Computed values

- LiTlO₂ (I4₁/amd): DFT-r2SCAN Tl 6s electron count per atom (filled states) 0.8, DOS-weighted average of E − E_VBM over occupied Tl 6s states -5.35 eV, Tl 6p electron count per atom (filled states) 0.8, DOS-weighted average of E − E_VBM over occupied Tl 6p states -3.14 eV, O 2p electron count per atom (filled states) 5.0, DOS-weighted average of E − E_VBM over occupied O 2p states -2.02 eV